Computed values

With HISS, we obtain for V_O–2H complex near the interface of a-HfO2 on a-SiO2 (0.3 Å into the a-HfO2 from interface 1) (remark: one site in one model; a metastable level in HSE06; the same calculation in HSE06 missed its lab check) a transition level above valence band of amorphous HfO2 (+2/+1) of 5.13 eV, a transition level above valence band of amorphous HfO2 (+1/0) of 1.70 eV and a transition level above valence band of amorphous HfO2 (-1/-2) of 4.74 eV.